First-principles data

InGaZnO4 in P2/m, no. 10, tin–tungsten defect pair (Sn_Ga–W_In), ordered-cation cell, In site, coordination number 6 (O), d_avg = 2.19 Å, M = 1 μB (q = +3), M = 2 μB (q = +2) | DD-r2SCAN + one-dimensional multiphonon theory with HSE06 coupling (remark: the same atoms are lower as another defect; the pair isn't bound at some charges; from an extrapolated curve; other routes probably dominate; such values missed their lab check badly, and real capture can be far faster) | direct non-radiative multiphonon capture cross-section for electrons at 300 K, defect initially in charge state +3: 9.8e-16 cm²
fluorine-terminated m-HfO2(001) with a bridging F density of 7.6 nm⁻², F atom (in ClF2; bonded to Cl; F-Cl 1.71 Å) of reacted ClF3 (split into ClF2 (on O) and F (on Hf)), areal coverage of 0.95 per square nanometer | r2SCAN+rVV10 (remark: one of several forms of this termination; the surface is metastable, as it has a lower form; other products may be lower) | Δz above the uppermost heavy atom of the adsorbate-free surface: 3.3 angstrom
Ni(111) with 1.2 I per nm² on its terrace, etch step *NiI + *I → NiI2(g) (the Ni is an adatom, and takes I from the terrace), 0.83 nm² cell | r2SCAN+rVV10 (remark: not checked against measurements) | barrier height: 0.13 eV | reverse barrier from the adsorbed products: 0.33 eV
zinc-blende SiGe, substitutional gold on the silicon site (Au_Si), an ordered alloy, charge +1, spin 1, about C1 symmetry, nucleus: Ge with 3 Si at 2.38 to 2.42 Å and 1 Au at 2.50 Å, 2.5 Å from the atom with the most spin | DD-PBE0 on HSE06 geometries (remark: the ground state is unsure) | net unpaired spin inside the atomic Voronoi polyhedron: 0.162 electrons
the aqueous cleavage of the Sn-O bond of Sn(OH)3-OSn(OH)2CH3 (a cluster model of a tin-oxo resist) by HCl, 3 further explicit waters, etchant at 1 mol/L, its parts already together, a path on which the metal first binds the new group | PBE0-D3(BJ)/SMD//B3LYP-D4 (remark: this method missed its lab check; the metal has fewer neighbors than in many solids, so may react far more easily than its film; the metal may hold too few waters; ωB97M-V's barriers on metals are below measured ones; forms with a further bridge, which can be much lower, were left out) | overall free-energy barrier ΔG‡ (25 °C, largest climb from the reactants or any earlier minimum): 34.5 kJ mol⁻¹ | log10(k_Eyring/s⁻¹) per bond at 25 °C with 1 mol/L pre-associated etchant: 6.8
Si-rich hydrogenated amorphous silicon nitride (a-SiN:H, 13 at.% H, Si52N56H16 supercell), reaction Si-Si + HCl → Si-Cl + H-Si of one molecule with one Si-Si bond, mean from a sample of 3 typical bonds | r2SCAN on r2SCAN+rVV10 geometries (remark: barely checked against measurements; the glass is a bond-switching model; probably about 0.2 eV too low, to judge by coupled cluster on molecules; many such bonds gave no path; at some sites the attacked bond doesn't fully break) | barrier height ΔE‡ relative to the infinitely separated molecule and glass: 2.86 eV | ETS − E(lowest state of the molecule beside the bond): 0.64 eV
abstraction reaction RhH(CO)4 + Br → Rh(CO)4 + HBr in the gas phase | ωB97X-D3(BJ) | length of the first reactant's rhodium–hydrogen bond undergoing reaction: 1.58 angstrom | Rh-H Mayer BO (reacting bond, reactant 1): 0.78 | Hirshfeld charge q_Rh in reactant 1: 0.16 e
(111) face of bare gold, ordered monolayer of the amine C18H39N (R-NH2 → RNH2*, R = octadecyl), Γ = 3.92 molecules nm⁻², 2/cell | BEEF-vdW on rev-vdW-DF2 geometries (remark: this kind of calculation missed its lab check; such changes were mostly too negative; without the herringbone reconstruction; not every molecule is bonded to the surface) | work-function modification Δϕ due to the coating: -1.97 eV
a-InGaZnO (In:Ga:Zn = 3:1:1), O atom (bonded to 3 In and 1 Ga; 2.78 Å from the defect) at an O vacancy with one H 4.0 Å away (charge -1; as H on metal; the missing O was bonded to 2 In and 2 Zn; the metals nearest to the vacant site are Ga at 1.6 Å, In at 1.6 Å, Zn at 2.1 Å, Ga at 3.2 Å and Zn at 3.4 Å) | LAK on r2SCAN geometries (remark: such values missed their lab check; a learned potential made the glass; it may ionize in a larger cell; metals trap two of the electrons, and in HSE06 such forms are almost never as stable as charge +1; the sign means little, as η is near 1) | C_Q(¹⁷O): -1.16 MHz
(101) surface of α-cristobalite SiO2 with 4.9 Q³ silanols/nm², band of the O-H stretch of OH bonded to Si (one mode per cell) at the reacting site after the step O-HfI3* + NH3 → O-HfI2(NH2)* + HI (earlier: HfI4 binds at O-H and loses I as HI), simulation cell of 1.6 nm² | rev-vdW-DF2 (remark: not checked against measurements; the product may have lower forms) | infrared intensity per cell for polarization perpendicular to the surface: 4.5 km/mol
Ir6 cluster adsorbed on the clean (001) surface of monoclinic WO3, lowest-energy isomer identified, without surface reaction | PBEsol (remark: the same calculation in r2SCAN+rVV10 missed its lab check; an atom lies within the surface) | average adatom–adatom binding energy per atom of the cluster, isolated-adatom reference (positive = attractive): 1.30 eV | binding energy of one atom to the rest of the adsorbed cluster, relative to an isolated adatom (positive if bound): 1.51 eV
amorphous ternary oxide containing indium and gallium in a mole ratio of 2 to 1, In atom (bonded to 6 O; 3.41 Å from the defect) at interstitial H (charge +1; as a hydroxyl; nearest metals In at 2.5 Å, In at 2.6 Å, In at 2.7 Å, In at 2.7 Å and Ga at 3.2 Å) | r2SCAN (remark: not checked against measurements; a learned potential made the glass; without the cell's charged background, about 0.2 eV higher per unit of positive charge; with the core hole its sign may differ) | initial-state In 1s binding energy relative to the average for indium in the defect-free film: 0.06 eV | defect-induced initial-state shift in the In 1s binding energy of the same atom: 0.15 eV
antiparallel bilayer of GaSe-type GaTe in AbbA BaaB stacking, stacking order: bottom → top, anions: uppercase | rev-vdW-DF2 with spin-orbit coupling (remark: not checked against measurements) | vacuum-aligned VBM (top-side vacuum, at fractional distance 0.13 from Γ to M): -5.013 eV | share of the VBM partial charge density in layer 1 from the bottom: 50 % | share of the VBM partial charge density in layer 2 from the bottom: 50 % | E_CBM at M w.r.t. the vacuum above the top surface: -4.302 eV | fraction of the CBM state localized on layer 1 from the bottom: 50 % | fraction of the CBM state localized on layer 2 from the bottom: 50 %
a-InGaZnO (In:Ga:Zn = 2:2:1), O atom (neighbours Ga at 1.84 Å (which has 4 O), Ga at 1.86 Å (4 O), In at 2.27 Å (5 O)), quenched sample no. 6, free of defects, convolved with a 1 eV broadening function, energies calibrated on the observed peak of ZnO | r2SCAN with a full core hole (remark: not checked against measurements; a learned potential made the glass) | O K-edge absorption cross section at the 1st of 4 peaks: 1.06 Mb | absolute height of the 2nd of 4 peaks in the oxygen K-edge absorption spectrum: 0.86 Mb | O K-edge XAS peak height (absolute cross section, 3rd of 4 peaks): 0.57 Mb | O K-edge NEXAFS peak height (absolute cross section, 4th of 4 peaks): 0.41 Mb
beta-Si3N4 in P6_3/m, no. 176, magnesium–titanium defect pair (Mg_Si–Ti_Si), charge -1, spin 1/2, about C1 symmetry, nucleus: N with 2 Si at 1.74 Å and 1 Mg at 2.02 Å, with the most spin | PBEsol on HSE06 geometries | ¹⁴N Fermi contact hyperfine constant: 13.2 MHz | ¹⁴N anisotropic hyperfine constant b (A∥ = a + 2b): 25.8 MHz | quadrupolar coupling constant CQ for nitrogen-14: 3.25 MHz | net unpaired spin inside the atomic Voronoi polyhedron: 0.538 electrons
4H-SiC, substitutional vanadium on the silicon site neighboring a carbon interstitial, 4H polytype, charge 0, spin 1/2, on the quasi-cubic site of Si, about Cs symmetry, nucleus: Si with 4 C at 1.84 to 1.90 Å, 3.13 Å from the atom with the most spin, mean of 2 alike | HSE06 (remark: the isotropic part lacks core polarization) | ²⁹Si principal hyperfine coupling constant (smallest in magnitude): -13.9 MHz | ²⁹Si principal hyperfine coupling constant (intermediate in magnitude): -14.1 MHz | ²⁹Si A-tensor eigenvalue of greatest magnitude: -16.5 MHz
clean (110) surface of copper, surface Cu atom (bonded to H and 7 Cu; 0.1 Å above the adsorbate-free surface's top heavy atom) beside the adsorbed product of the step SiH4 → SiH3* + H*, areal coverage of 0.93 per square nanometer | PBEsol ΔSCF on r2SCAN+rVV10 geometries (remark: its lab check passed, but had no case like this; the product may have lower forms) | Cu 2p3/2 BE (vs. EF, one-point calibration to experiment): 932.60 eV | Cu 2p3/2 chemical shift referenced to the substrate's own Cu 2p3/2 line: -0.21 eV
tetragonal (P4mm) PbZr0.5Ti0.5O3(001) sandwiched between SrO-terminated SrVO3(001) electrodes under short-circuit conditions, 17 cation layers thick, (Zr,Ti)O2-terminated, ordered alloy, cubic perovskite SrVO3 electrodes strained to the film, abrupt single-domain model | spin-polarized r2SCAN+rVV10 on geometries relaxed without spin (remark: the same calculation in r2SCAN+rVV10 missed its lab check; sensitive to spin; carriers spilled into the film in r2SCAN+rVV10, so barriers and fields reflect a pinned band edge, not the interface; includes any change in the interface's bonding) | ΔφBn on switching P from pointing toward the electrode to pointing away from it: 2.11 eV
amorphous In-Ga oxide (In:Ga = 1:2), O atom (bonded to 1 In and 2 Ga; 2.59 Å from the defect) at interstitial H (charge -1; as H on metal; nearest metals Ga at 1.7 Å, In at 1.9 Å, In at 2.4 Å, Ga at 2.9 Å and Ga at 3.4 Å) | r2SCAN (remark: such values missed their lab check; a learned potential made the glass; usually not the lowest form at this charge) | C_Q(¹⁷O): 5.32 MHz | EFG asymmetry parameter η: 0.28
bare Mo(110), surface Mo atom (bonded to 10 Mo, and to Ti and Br of the adsorbate; 0.1 Å below the adsorbate-free surface's top heavy atom; one of 2 alike) beside intact adsorbed TiBr4, coverage 0.89 per nm² | r2SCAN ΔSCF on r2SCAN+rVV10 geometries (remark: its lab check passed, but had no case like this; partly dissociated, with a bond stretched by over 18%; at best metastable, as a reacted form is lower) | Mo 3d5/2 BE (vs. EF, one-point calibration to experiment): 227.46 eV | Mo 3d5/2 chemical shift referenced to the substrate's own Mo 3d5/2 line: -0.44 eV | initial-state contribution to the substrate-referenced molybdenum 3d5/2 binding-energy shift: -0.39 eV | Mo 3d5/2 final-state shift vs. the substrate line: -0.05 eV
gaseous Te(CF3)2, name: bis(trifluoromethyl)tellurium | binary-encounter-Bethe (BEB) theory on G0W0 levels//ωB97X-D3(BJ) (remark: this method missed its lab check) | maximum total EI cross section: 14.1 Å²
product complex of the gas-phase abstraction Ir(MeCp)(chd) + F → Ir(cyclo[C(CH2)CHCHCHCH])(chd) + HF, doublet; chd: 1,3-cyclohexadiene | r2SCAN-D4//ωB97X-D3(BJ) (remark: not checked against measurements) | H_rel (298 K, separated reactants as zero): -227.0 kJ mol⁻¹
amorphous InGaZn4O7 capped with amorphous Al2O3, O atom (bonded to 1 H at 0.97 Å and 3 Al at 1.91 to 1.98 Å; bonded to the added H; 1.8 Å into the amorphous Al2O3 from the interface) at interstitial H (charge +1; 1.1 Å into the amorphous Al2O3 from the interface) in a stack | r2SCAN ΔSCF on HSE06 geometries (remark: atoms' shifts narrowly missed their lab check; one small model of the interface) | core-level shift (CLS) of O 1s from its mean binding energy inside the pristine (defect-free) amorphous Al2O3: 2.09 eV
Ta(NMe2)5 adsorbed on bare GaN(10-10), coverage 0.55 per nm², reacted: split into TaC8H24N4 (on Ga and N) and C2H6N (on Ga), 1 Ta-N bond opened | RPBE-D3//r2SCAN+rVV10 (remark: not checked against measurements; other products may be lower) | adsorption energy of the reacted state relative to the gas-phase molecule (negative if exothermic): -2.05 eV
cleavage of the Si–Br bond in Si(SiH3)3–Br (a cluster model of halogen-etched silicon) by NH3 in aqueous solution, 1 M etchant, 3 more waters treated explicitly, associative channel | ωB97M-V/C-PCM//B3LYP-D4 (remark: this method missed its lab check; no saddle was found, so a constrained structure stands in for it) | Gibbs energy at 25 °C of the second transition state, where the silicon–bromine bond breaks, referenced to infinitely separated reactants: 13.4 kJ mol⁻¹
gas-phase dissociative electron attachment e⁻ + BCl2(dmae) → BCl(dmae)⁻ (as loosely held pieces) + Cl, dmae: 2-dimethylaminoethoxo | CCSD(T)//ωB97X-D3(BJ) (remark: not checked against measurements) | thermochemical threshold at 0 K: 4.31 eV
bare amorphous Al2O3 substrate, surface Al atom (bonded to 5 O; 2.4 Å below the adsorbate-free surface's top heavy atom) beside reacted BCl3 (split into BCl2 (on Al and O) and Cl (on Al)), areal coverage of 0.90 per square nanometer | r2SCAN+rVV10 (remark: one small patch, and a learned potential made the glass; other products may be lower) | shortest Al–O bond: 1.81 angstrom | longest Al-O bond distance: 1.88 angstrom
AlH2Cl adspecies on the Al termination of Ni2Al3(10-11) | optB88-vdW//rev-vdW-DF2 (remark: the same calculation in rev-vdW-DF2 missed its lab check) | adsorption energy (negative values indicate binding): -2.36 eV | formation energy with Al(s), HCl(g) and H2(g) as reference states: -2.75 eV
reaction Si3H8* → SiH3SiH2* + SiH3* on Si-terminated C54-TiSi2(111) precovered with 15.4 F per nm², A = 1.36 nm² | harmonic transition-state theory on rev-vdW-DF2 (remark: this method missed its lab check on clean surfaces' barriers; the surface itself rearranges; the layer rearranges into a lower form than its reference; an adsorbed state may be short-lived; it may split as it lands; the layer has a lower arrangement that the search missed; counts from the reactant's rearranged layer; the top may be too high, as its layer is in a higher form than the reactant's; may include a further rebuilding of the surface; only an estimate, as no saddle converged) | log10(k1/s⁻¹), forward step, T = 200 °C: -19.3 | log10(k1/s⁻¹), forward step, T = 300 °C: -14.2 | log10(k1/s⁻¹), forward step, T = 400 °C: -10.6
CH2CCH on Rh(100) | rev-vdW-DF2 | total net Bader charge summed over the adsorbate atoms: -0.34 e | work function change upon adsorption at one adsorbate per 1.16 nm²: -0.35 eV | harmonic ν_max of the adsorbate: 3082 cm^-1
polar Pca2_1 HfO2(111) slab between the (0001) faces of two ruthenium electrodes shorted together, 6 cation planes thick, hcp Ru strained to fit the film, abrupt single-domain model, polarization counted from cubic fluorite, with 1 O removed for each outermost cation at its top interface, polarized away from the top interface, planes counted from the interface that the polarization points away from | r2SCAN+rVV10 (remark: not checked against measurements) | out-of-plane polar off-centering of cations relative to anions in cation plane 2: 0.19 angstrom | out-of-plane polar off-centering of cations relative to anions in cation plane 3: 0.19 angstrom | out-of-plane polar off-centering of cations relative to anions in cation plane 4: 0.19 angstrom | out-of-plane polar off-centering of cations relative to anions in cation plane 5: 0.19 angstrom | out-of-plane polar off-centering of cations relative to anions in cation plane 6: 0.24 angstrom
gas-phase formation of NbBrF4 and BBr2F from NbF5 and BBr3 via ligand exchange | transition-state theory with Eckart tunneling on ωB97M-V//ωB97X-D3(BJ) (remark: not checked against measurements; overstated, as the saddle lies below the reactants) | log10 k_HPL at 100 °C (k in cm³/molecule/s): -14.4 | log10 k_HPL at 200 °C (k in cm³/molecule/s): -14.5 | log10 k_HPL at 300 °C (k in cm³/molecule/s): -14.5 | log10 k_HPL at 400 °C (k in cm³/molecule/s): -14.5